| crystal | system | method | remark | E_ads of the molecule (negative = bound) [eV] |
|---|---|---|---|---|
| amorphous SiO₂ with 4.1 OH per 100 Å² of surface | tricarbonyl(trimethylenemethane)ruthenium adsorbed on a full inhibitor layer of tris(dimethylamino)(methyl)silane (bound by SiMe(NMe2)3 + H* → SiC5H15N2* + C2H7N; 1.4 per nm²), simulation cell cross-section 1.45 nm² | rev-vdW-DF2//r2SCAN+rVV10 | not checked against measurements; one patch of a glass that a learned potential made; the slab has a lower form | -0.59 |
| bare Ru(0001) | (cyclopentadienyl)tris(dimethylamido)hafnium adsorbed on a full inhibitor layer of butylamine (bound by BuNH2 → C4H10N* + ½ H2; 2.5 per nm²), 1.57 nm² cell | optB88-vdW//r2SCAN+rVV10 | not checked against measurements | -1.09 |